First-principles data

LaY4LiS8 (space group I-4) by DFT (PBEsol) → mean atomic volume 20.1 Å^3/atom
Cu2 In1 Pt1 (space group #119) by r2SCAN+SOC → mean atomic volume 14.6 Å^3/atom